With harmonic transition-state theory on optB88-vdW//rev-vdW-DF2, we obtain for the surface reaction H2(ad) → 2 H(ad) on Mo(321) with coadsorbed N(CH3)2 (3.6 nm⁻²) (surface cell area 1.11 nm²) (remark: the same calculation in rev-vdW-DF2 missed its lab check on clean surfaces' barriers) a log10 of the site-normalized backward rate constant in s⁻¹ at unit coverages, 300 °C of 1.9 and a common logarithm of the reaction probability per surface collision from the gas phase at 300 °C, layer blocking not included of -0.1.